Computed values

formula & space group & system & theory & remark & result \\
\hline
S4I2O15 & P1 & electron transport & HSE06+SOC & - & S (900 K, doping 1e+18 cm⁻³) -736 μV/K; S (900 K, doping 1e+19 cm⁻³) -538 μV/K; S (900 K, doping 1e+20 cm⁻³) -338 μV/K; S (900 K, doping 1e+21 cm⁻³) -130 μV/K \\
MnKO4 & Pnma & hole-type charge carriers & r2SCAN+SOC & The holes are so heavy that they may hop rather than move in bands, which the calculation assumes & S (900 K, doping 1e+18 cm⁻³) 866 μV/K; S (900 K, doping 1e+19 cm⁻³) 668 μV/K; S (900 K, doping 1e+20 cm⁻³) 470 μV/K; S (900 K, doping 1e+21 cm⁻³) 273 μV/K \\
RbH5P2O8 & C2/c & electron transport & HSE06+SOC & - & S (900 K, doping 1e+18 cm⁻³) -550 μV/K; S (900 K, doping 1e+19 cm⁻³) -354 μV/K; S (900 K, doping 1e+20 cm⁻³) -169 μV/K \\
MgPSe2S & C2/m & hole-type charge carriers & HSE06+SOC & - & S (900 K, doping 1e+18 cm⁻³) 702 μV/K; S (900 K, doping 1e+19 cm⁻³) 503 μV/K; S (900 K, doping 1e+20 cm⁻³) 306 μV/K; S (900 K, doping 1e+21 cm⁻³) 120 μV/K \\
Zn2TeSe & P3m1 & electrons & r2SCAN+SOC & - & S (900 K, doping 1e+18 cm⁻³) -382 μV/K; S (900 K, doping 1e+19 cm⁻³) -205 μV/K; S (900 K, doping 1e+20 cm⁻³) -74 μV/K \\
Ag6TaVS8 & P-4m2 & holes & HSE06+SOC & - & S (900 K, doping 1e+18 cm⁻³) 731 μV/K; S (900 K, doping 1e+19 cm⁻³) 533 μV/K; S (900 K, doping 1e+20 cm⁻³) 336 μV/K; S (900 K, doping 1e+21 cm⁻³) 145 μV/K \\
GeP2S6 & R3 & electron transport & HSE06+SOC & - & S (900 K, doping 1e+18 cm⁻³) -695 μV/K; S (900 K, doping 1e+19 cm⁻³) -498 μV/K; S (900 K, doping 1e+20 cm⁻³) -309 μV/K; S (900 K, doping 1e+21 cm⁻³) -140 μV/K \\
HfAsO4F & C2/m & hole-type charge carriers & HSE06+SOC & The holes are so heavy that they may hop rather than move in bands, which the calculation assumes & S (900 K, doping 1e+18 cm⁻³) 874 μV/K; S (900 K, doping 1e+19 cm⁻³) 676 μV/K; S (900 K, doping 1e+20 cm⁻³) 478 μV/K; S (900 K, doping 1e+21 cm⁻³) 280 μV/K \\